Simulation summary

formula	symmetry	system	functional	magnetization M [μB per atom]
Fe₂Ni₅(100)	C2/c, No. 15	10.9 Å thick	GGA-PBEsol	1.26